Simulation summary

| Formula | Space group | Case | Method | Remark | Result |
|---|---|---|---|---|---|
| CSi3 | No. 156 | -0.5% biaxial strain in the (0001) plane | SevenNet-0 (machine-learned potential) | - | elastic strain energy 0.240 meV atom⁻¹; average in-plane stress (tensile positive) -0.526 GPa |
| Pd8GeSi3 | Pm | - | PBEsol | - | formation energy from the elements -0.71 eV/atom |
| InSb3S6 | No. 160 | - | vdW-DF-C09 | doubtful: it includes the strain energy of another functional's geometry | formation energy from the elements -0.51 eV/atom |
| CdInS2Cl | No. 10 | - | r²SCAN | - | volume per atom 24.3 Å³ per atom |
| Al2AsPO8 | No. 16 | - | PBE+D3(BJ) | - | volume per atom 14.6 Å³ per atom |
| ordered In0.75Al0.25P0.5As0.5 | No. 8 | - | PW91 | - | orientationally averaged effective hole mass (harmonic average) 0.117 m0 |
| AgGaSeTe | R3m | - | r2SCAN+D3(BJ) | - | volume per atom 25.3 Å³ per atom |
| RuNbO4 | No. 65 | -1.2% biaxial strain in the (001) plane | PBE | - | largest Ru–ligand distance in the first coordination shell 2.032 Å; lattice strain Δd/d_0 of the (001) planes 1.629 % |
| Hf2Ta3C5 | No. 12 | -3% uniaxial strain along [010], other dimensions held | PET-MAD-S 1.6 (machine-learned potential) | - | elastic strain energy 21.27 meV atom⁻¹; uniaxial stress σ (positive in tension) -20.55 GPa |
| YLuO3 | No. 161 | +1.5% uniaxial strain along [11-20] | PBE | - | theoretical direct band gap 4.559 eV |
| ZnSiN2 | R3m | - | vdW-DF-C09 | - | bulk modulus K 177 GPa |
| Pd6Ge2Si | No. 189 | P-62m order with 50% unlike pairs | r²SCAN | - | density of electronic states g(E) within roughly 0.4 eV on either side of the Fermi level 0.231 states/eV per atom |
| marcasite-type RuAs2 | Pnnm | - | PBEsol | - | theoretical direct band gap 0.796 eV |
| In3Al3P3Sb2As | No. 38 | - | PBE | - | volume per atom 26.7 Å³ per atom |
| TiTa2Nb2N5 | No. 12 | +1% biaxial strain in the (001) plane | PBE | - | density of electronic states g(E) within roughly 0.2 eV on either side of the Fermi level 0.366 states/eV per atom; elastic strain energy 3.730 meV atom⁻¹; average in-plane stress (tensile positive) 5.721 GPa |
| Mg2SnSiN4 | I-4 | -3% biaxial strain in the (100) plane | MACE-MPA-0+D3(BJ) (machine-learned potential) | - | elastic strain energy 13.55 meV atom⁻¹; average in-plane stress (tensile positive) -6.053 GPa |
| AsTe | No. 194 | started as wurtzite | PET-OMAD-S (machine-learned potential) | - | energy relative to the rock-salt phase 225.5 meV atom⁻¹ |
| ScAlO3 | No. 12 | +1.6% biaxial strain in the (001) plane, other dimensions held | PBEsol | - | mean nearest-neighbor separation 1.842 Å; shortest bond length from Sc to its first coordination sphere 2.045 Å; largest Sc–ligand distance in the first coordination shell 2.202 Å |
| GaAl5P5Sb | No. 8 | on the lattice of GaAl5P5As | PBE | - | theoretical bandgap 0.64 eV |
| TiPtTe4 | P2/m | - | PBE+D3(BJ) | - | density of electronic states g(E) within roughly 0.2 eV on either side of the Fermi level 0.590 states/eV per atom; spin polarization ratio near the Fermi energy 19.73 %; largest single-site spin moment (m_max) 0.190 Bohr magnetons |
| ordered MgGe0.5Si0.5O3 | No. 146 | - | PBE | - | elastic stiffness constant C13 70.43 GPa; elastic stiffness constant C33 300.6 GPa; elastic stiffness constant C44 82.40 GPa; polycrystalline Poisson's ratio ν (Hill average) 0.254; polycrystalline longitudinal sound velocity 8.565 km/s; transverse elastic wave velocity in the polycrystal 4.921 km/s |
| RuIn3 | No. 136 | +1.2% biaxial strain in the (001) plane | PBEsol | - | volume per atom 22.1 Å³ per atom |
| ordered CoGa0.5Al0.5 | No. 123 | +1% biaxial strain in the (110) plane | PBE | - | density of electronic states g(E) within roughly 0.2 eV on either side of the Fermi level 0.544 states/eV per atom; Fermi velocity averaged over the Fermi surface 2.492 10⁵ m/s; elastic strain energy 2.468 meV atom⁻¹; average in-plane stress (tensile positive) 3.382 GPa |
| ordered W0.25Mo0.75 | No. 51 | +1.2% uniaxial strain along [001] | PBEsol | - | density of electronic states g(E) within roughly 0.2 eV on either side of the Fermi level 0.583 states/eV per atom; elastic strain energy 1.944 meV atom⁻¹; uniaxial stress σ (positive in tension) 3.819 GPa |